Simulation summary

## bcc vanadium metal, uniaxially strained by +1.5% along [001], zero transverse strain
r2SCAN results
product of resistivity and electron mean free path in the ab plane: 3.542 10⁻¹⁶ Ω m²
out-of-plane (c-axis) ρλ product: 3.603 10⁻¹⁶ Ω m²
strain energy: 2.347 meV atom⁻¹
uniaxial stress (+ tensile, − compressive): 3.921 GPa